PBEsol gives In₂La₂N₇Sc₃ (R3m) an orientationally averaged effective hole mass (harmonic average) of 0.730 m_0, a GH of 83.51 GPa, a Hill-averaged Young's modulus of 215.1 GPa, an elastic modulus C11 of 282.0 GPa and an elastic modulus C12 of 112.9 GPa. MS-B86bl gives spinel GeNi₂O₄ a highest spin magnetic moment among all atomic sites of 1.655 Bohr magnetons. As measured, it has an ordered moment of 2.2 μB (spinel, for Ni, neutron diffraction). PBEsol gives In2Ga2AlN5 (I-4m2) a bulk elastic modulus of 167 GPa. PBEsol gives AlFe (Imma) a softest optical mode frequency at q = 0 (negative if unstable) of 175.5 1/cm. HISS predicts that Ba2TiMnO6 (Fm-3m) (remark: not the ground state) has a ν (Hill average) of 0.227, a polycrystalline longitudinal sound velocity of 7.551 km s⁻¹, a transverse wave speed cT in a polycrystalline solid of 4.486 km s⁻¹ and a θD from elastic constants of 646.3 K. LDA predicts that Re2CoZn (P4mm) has an electronic density of states near the Fermi level (within about 0.2 eV) of 0.840 states/eV per atom, an avg. Fermi velocity vF of 2.531 10⁵ m/s, a DOS spin polarization near EF of 0.34 % and a highest spin magnetic moment among all atomic sites of 0.700 Bohr magnetons. PBEsol predicts that AgCu₈ (I4/mmm) (+1.6% equibiaxial strain in (001)) (remark: doubtful) has an E_strain of 1.639 meV per atom. r2SCAN gives Cd₃HgSe₂Te₂ (Amm2) an orientationally averaged effective hole mass (harmonic average) of 0.129 m_0.